{"compound": "ZrTiN (zirconium titanium nitride)", "space_group": "Cmmm, No. 65", "system": "(010)-oriented surface, thickness t = 7.7 Å", "method": "DFT (LDA)", "average DOS within approximately ±0.2 eV of the Fermi level [states/eV per atom]": 1.022}
{"compound": "T′-La2CuO4", "space_group": "I4/mmm", "method": "optB88-vdW", "remark": "doubtful", "average DOS within approximately ±0.2 eV of the Fermi level [states/eV per atom]": 0.113}
{"compound": "ScZrGa2Ge2 (scandium zirconium gallium germanide)", "space_group": "Amm2, No. 38", "system": "(010)-oriented surface, thickness t = 7.7 Å", "method": "DFT (r2SCAN)", "average DOS within approximately ±0.2 eV of the Fermi level [states/eV per atom]": 0.473}
{"compound": "TiTaSi2", "space_group": "Immm", "system": "(100) surface, 3.6 Å film", "method": "WC", "remark": "doubtful", "average DOS within approximately ±0.2 eV of the Fermi level [states/eV per atom]": 0.967}
{"compound": "Fe-Co-Pd compound Fe2CoPd", "space_group": "Cmcm, No. 63", "system": "(001)-oriented surface, thickness t = 6.1 Å", "method": "DFT (PBEsol)", "average DOS within approximately ±0.2 eV of the Fermi level [states/eV per atom]": 1.026, "spin polarization P close to the Fermi level [%]": -56.81, "highest spin moment of any atom [μB]": 3.005}
{"compound": "Ag2CuSn", "space_group": "P21/m", "system": "(010) surface, 6.9 Å film", "method": "DFT (PBEsol)", "average DOS within approximately ±0.2 eV of the Fermi level [states/eV per atom]": 0.318}
{"compound": "Co-Al compound CoAl", "space_group": "R-3m, No. 166", "system": "(11-20)-oriented surface, thickness t = 4.1 Å", "method": "DFT (PBE)", "average DOS within approximately ±0.2 eV of the Fermi level [states/eV per atom]": 1.173, "spin polarization P close to the Fermi level [%]": -33.60, "highest spin moment of any atom [μB]": 1.302}
{"compound": "W-Mo compound WMo", "space_group": "Cmmm, No. 65", "system": "(010)-oriented surface, thickness t = 6.7 Å", "method": "PBE+rVV10L", "remark": "doubtful", "average DOS within approximately ±0.2 eV of the Fermi level [states/eV per atom]": 1.085}
{"compound": "HfZrTaSe6 (hafnium zirconium tantalum selenide)", "space_group": "P312, No. 149", "system": "isolated sheet, 2-layer-thick film", "method": "DFT (LDA)", "average DOS within approximately ±0.2 eV of the Fermi level [states/eV per atom]": 0.389}
{"compound": "orthorhombic NiGe", "space_group": "Pnma", "system": "(001) surface, 11.5 Å film", "method": "DFT (PBEsol)", "average DOS within approximately ±0.2 eV of the Fermi level [states/eV per atom]": 0.471}
{"compound": "Ni-Fe compound NiFe", "space_group": "P-6m2, No. 187", "system": "(11-20)-oriented surface, thickness t = 8.6 Å", "method": "DFT (PBE)", "average DOS within approximately ±0.2 eV of the Fermi level [states/eV per atom]": 0.881, "highest spin moment of any atom [μB]": 3.098}
{"compound": "WCu5", "space_group": "P6322", "system": "(10-10) surface, 11.6 Å film", "method": "DFT (PBE)", "average DOS within approximately ±0.2 eV of the Fermi level [states/eV per atom]": 0.783}
{"compound": "NbMoAs2 (niobium molybdenum arsenide)", "space_group": "Imm2, No. 44", "system": "(100)-oriented surface, thickness t = 10.0 Å", "method": "DFT (PBE)", "average DOS within approximately ±0.2 eV of the Fermi level [states/eV per atom]": 0.792}
{"compound": "Ti-Cu-Al compound Ti2CuAl3", "space_group": "Cm, No. 8", "system": "(010)-oriented surface, thickness t = 3.8 Å", "method": "DFT (r2SCAN)", "average DOS within approximately ±0.2 eV of the Fermi level [states/eV per atom]": 1.013}
{"compound": "CoNiSi4", "space_group": "R-3m", "system": "(11-20) surface, 7.5 Å film", "method": "WC", "average DOS within approximately ±0.2 eV of the Fermi level [states/eV per atom]": 0.389}
{"compound": "HfZrSi2 (hafnium zirconium silicide)", "space_group": "P21/m, No. 11", "system": "(010)-oriented surface, thickness t = 3.8 Å", "method": "DFT (PBE)", "average DOS within approximately ±0.2 eV of the Fermi level [states/eV per atom]": 0.628}
{"compound": "B2 FeAl (110) surface", "system": "thickness t = 4.1 Å", "method": "DFT (PBEsol)", "average DOS within approximately ±0.2 eV of the Fermi level [states/eV per atom]": 0.939, "spin polarization P close to the Fermi level [%]": -50.57, "highest spin moment of any atom [μB]": 2.348}
{"compound": "HfTiN (hafnium titanium nitride)", "space_group": "Pmn21, No. 31", "method": "DFT (PBE)", "average DOS within approximately ±0.2 eV of the Fermi level [states/eV per atom]": 0.459}
{"compound": "ThCr2Si2-type BaPd2As2 (100) surface", "system": "thickness t = 6.8 Å", "method": "DFT (PBE)", "average DOS within approximately ±0.2 eV of the Fermi level [states/eV per atom]": 0.584}
{"compound": "TaGa2Al", "system": "(100) film, about 8 Å thick, with Sn for the outermost Al", "method": "optB86b-vdW", "average DOS within approximately ±0.2 eV of the Fermi level [states/eV per atom]": 0.366}
{"compound": "L10 MnGa", "space_group": "P4/mmm", "system": "(110) surface, 15.3 Å film", "method": "DFT (PBE)", "average DOS within approximately ±0.2 eV of the Fermi level [states/eV per atom]": 0.589, "spin polarization P close to the Fermi level [%]": -22.25, "highest spin moment of any atom [μB]": 3.264}
{"compound": "Mo3Sn", "space_group": "P63/mmc", "system": "(0001) surface, 7.0 Å film", "method": "PW91", "average DOS within approximately ±0.2 eV of the Fermi level [states/eV per atom]": 0.644}
{"compound": "RuO2 (ruthenium oxide)", "space_group": "P42/mnm, No. 136", "system": "(100)-oriented surface, thickness t = 11.2 Å", "method": "DFT (PBEsol)", "average DOS within approximately ±0.2 eV of the Fermi level [states/eV per atom]": 0.588}
{"compound": "Ru-Pt compound RuPt", "space_group": "P-6m2, No. 187", "system": "(11-20)-oriented surface, thickness t = 9.6 Å", "method": "vdW-DF-cx", "average DOS within approximately ±0.2 eV of the Fermi level [states/eV per atom]": 1.554}
{"compound": "Mo (110) surface", "system": "thickness t = 19.9 Å", "method": "DFT (LDA)", "average DOS within approximately ±0.2 eV of the Fermi level [states/eV per atom]": 0.728}
{"compound": "K", "system": "(001) thin film, ≈8 Å thick, K → Li substitution at the outermost K sites", "method": "DFT (PBE)", "remark": "doubtful", "average DOS within approximately ±0.2 eV of the Fermi level [states/eV per atom]": 0.930}
{"compound": "Y-Hg compound YHg", "space_group": "Pm-3m, No. 221", "system": "(110)-oriented surface, thickness t = 15.6 Å", "method": "DFT (r2SCAN)", "average DOS within approximately ±0.2 eV of the Fermi level [states/eV per atom]": 0.883}
{"compound": "MgFe2O3 (magnesium iron oxide)", "space_group": "I4/mmm, No. 139", "method": "DFT (PBE)", "average DOS within approximately ±0.2 eV of the Fermi level [states/eV per atom]": 0.353, "spin polarization P close to the Fermi level [%]": -89.52, "highest spin moment of any atom [μB]": 3.583}
{"compound": "hcp Pb (0001) surface", "system": "thickness t = 5.8 Å", "method": "DFT (PBEsol)", "average DOS within approximately ±0.2 eV of the Fermi level [states/eV per atom]": 0.503}
{"compound": "Zr3CN2", "space_group": "P-3m1, No. 164", "method": "DFT (PBEsol)", "average DOS within approximately ±0.2 eV of the Fermi level [states/eV per atom]": 0.298, "isotropic shear modulus μ (Hill approximation) [GPa]": 173.2, "isotropic Young's modulus in the Voigt–Reuss–Hill (VRH) scheme [GPa]": 424.2, "C11 [GPa]": 481.1, "C12 [GPa]": 133.3, "C13 [GPa]": 157.4}
{"compound": "Cu (110) surface", "system": "thickness t = 6.3 Å", "method": "DFT (r2SCAN)", "remark": "doubtful", "average DOS within approximately ±0.2 eV of the Fermi level [states/eV per atom]": 0.328}
{"compound": "Ni-Cu compound NiCu4", "system": "(001) thin film, ≈11-Å-thick layer, film plane {311} in the underlying cubic frame", "method": "DFT (PBEsol)", "average DOS within approximately ±0.2 eV of the Fermi level [states/eV per atom]": 0.513}